compound  space group  system  method  remark  nearest-neighbor Ga–C distance (3 C atoms) [angstrom]  k$_{stretch}$(Ga–C) for the 3 nearest C atoms [eV/Å²]  4th shortest Ga–C interatomic distance [angstrom]  Ga–C stretching force constant for the 4th nearest C atom [eV/Å²]
4H-SiC  P63mc  Ga on Si's site, 4H polytype, hexagonal (h) Si site, charge -1  HSE06  from a small supercell, whose images affect the defect strongly  1.98  9.0  2.00  8.2